Simulation summary

With r2SCAN+D3(BJ), we obtain for WTaS2Se2 [No. 156] ((0001) plane strained biaxially by +1%, remaining dimensions unchanged) a calculated bandgap of 0.0 eV.

With GGA-PBE, we obtain for a freestanding sheet of BePS3 a calculated bandgap of 2.1 eV.